DFT results

We ran SOGGA on the (110) surface of CoNiCuAl3 (P4mm) (4.1 Å film) (remark: doubtful: it includes the strain energy of another functional's geometry) and found that its surface energy is 2.02 J/m².
We ran DFT-PBEsol on Zr-site Hf in rhombohedral ZnZr2N (R-3m) (1-in-14 replacement) and found that its density of states within about 0.4 eV of the Fermi level is 0.492 states/eV per atom.
When the (110) surface of Ag4SnSb (P4/mmm) (10.5 Å film) is calculated with vdW-DF3-opt1, the work function is 4.62 eV.
When O-site N (3-fold site) in trigonal CaH12O6Cl2 (P321) (1-in-12 replacement) is calculated with DD-RSH-CAM, the calculated widest gap near the Fermi level is 7.339 eV, the calculated gap between filled and empty levels is 7.339 eV and the net spin moment of the cell is 1 μB.